DFT results

According to r²SCAN+rVV10, the band of the rock of CH3 bonded to N (mixed with the antisymmetric N-C stretch of CH3 bonded to N; the lower in wavenumber of 2 such; 10 modes per cell) at the reacting site after the step Al-O-H* + Hf(NMe2)4 → Al-O-Hf(NMe2)3* + HNMe2 (earlier: AlMe3 monomer binds at O-H and loses Me as CH4, then H2O replaces the grafted group's Me with OH, releasing CH4 (twice)) on (101)-oriented alpha-cristobalite SiO<sub>2</sub> with 4.9 Q3 Si-OH surface sites per nm² (1.6 nm² cell) (remark: not checked against measurements; the product may have lower forms) has an infrared intensity (per cell, field normal to the surface) of 33 km/mol.